Simulation summary

According to DFT (LDA), ordered W₀.₅Mo₀.₅S₁.₅Te₀.₅ (#6) (remark: doubtful) has an electron effective mass of 0.66 m_e.